DFT results

ωB97X-D3(BJ) gives the Ta(CH₃)(NH₂)₂Cl₂ + NH₃ → Ta(NH₂)₃Cl₂ + CH₄ TS (protolysis, gas phase) (singlet path) a bond-forming H···C distance of 1.42 Å and a H–C Mayer bond order (forming bond) of 0.44.
r2SCAN gives Ru substituting for Co at the symmetric Σ3 [11̄0] tilt grain boundary with (112) boundary plane in fluorite CoSi₂ (substituting for Co 2.2 Å from the boundary plane, one solute atom per 1.04 nm²) (remark: not checked against measurements) an E_seg relative to a substitutional site in bulk CoSi₂ (negative if bound) of -0.37 eV.
r²SCAN ΔSCF predicts that a Ga atom (neighbours O at 1.89, 1.89, 1.91, 2.00 and 2.07 Å; nearest metal Ga at 3.08 Å; 2.56 Å from the defect) at interstitial H (charge +1; as a hydroxyl; nearest metals Ga at 2.3 Å, Ga at 2.5 Å, Ga at 2.6 Å, In at 2.8 Å and In at 2.9 Å) in amorphous In-Ga oxide (In:Ga = 1:2) (remark: not checked against measurements; a learned potential made the glass; without the cell's charged background, about 0.2 eV higher per unit of positive charge) has a Ga 2p binding energy relative to the average for gallium in the defect-free film of 0.17 eV.
r2SCAN gives an O atom (bonded to 3 Ga; 3.29 Å from the defect) at interstitial H (charge -1; as H on metal; nearest metals Ga at 1.6 Å, Ga at 1.8 Å, Ga at 3.3 Å, Ga at 3.3 Å and Ga at 3.4 Å) in am-Ga₂O₃ (remark: such values missed their lab check; a learned potential made the glass; usually not the lowest form at this charge) an oxygen-17 quadrupolar coupling C_Q of 4.36 MHz and an EFG asymmetry parameter η of 0.44.